formula & space group & case & functional & remark & result \\
\hline
HfTi$_{3}$N$_{4}$ & Pmmm, #47 & - & LDA (VWN) & - & calculated energy gap 0.00 eV \\
TaSc$_{2}$Ru$_{3}$ & P4/mmm, #123 & - & PET-MAD-S 1.6 (machine-learned potential) & without LO-TO splitting & highest phonon wavenumber at q = 0 (without LO–TO splitting) 293 1/cm \\
HgP$_{2}$ & Pna2$_{1}$, #33 & -0.75% uniaxial strain parallel to [001] & GGA-PBEsol & - & elastic strain energy 0.257 meV atom⁻¹; uniaxial normal stress (compression negative) -0.483 GPa \\
Hf$_{2}$TiCN$_{2}$ & I4/mmm, #139 & - & PBEsol+DMFT & - & largest paramagnetic-state d-shell local moment at long times 0.076 Bohr magnetons; maximum instantaneous local moment of a d shell 1.468 Bohr magnetons; quasiparticle mass enhancement 1.073 \\